Simulation summary

low-density amorphous InGaZnO4 (5.24 g/cm³), In atom (bonded to 6 O; 3.36 Å from the defect) (the higher in coupling of 2 such) at an O vacancy holding two H (charge 0; as two H on metals; the missing O was bonded to 2 Ga and 1 Zn; nearest metals Ga at 1.9 Å, Zn at 2.1 Å, Ga at 2.2 Å, In at 3.4 Å and Ga at 3.7 Å) by r2SCAN (remark: such values missed their lab check, which had only other elements; a learned potential made the glass) => ¹¹⁵In quadrupole coupling C_Q (eQV_zz/h) -264 MHz, EFG tensor asymmetry 0.26